Simulation summary

FeAlGaF9 in P3m1 / PBE+U (remark: doubtful: it includes the strain energy of another functional's geometry) / energy of mixing from FeAl2F9 and FeGa2F9 in the P-3m1 structure 1.783 meV/atom